DFT results

orthorhombic Li8SiGeO8 (space group Amm2, #38) / HSE / computed direct band gap 6.324 eV
α-SnO (space group P4/nmm) / rev-vdW-DF2 / computed VBM–CBM gap 0.2 eV; vs experiment: band gap = 0.7 eV (indirect, approximate)
rhombohedral Mg4MnO5 (space group R-3m, #166) / rigid-ion Morse (force field) / incompressibility 159 GPa
trigonal CdHgSTe (space group P3m1, #156), uniaxially strained by +0.5% along [0001] / Stillinger-Weber (force field) / lowest zone-centre optic mode frequency (negative when imaginary) 55.72 cm⁻¹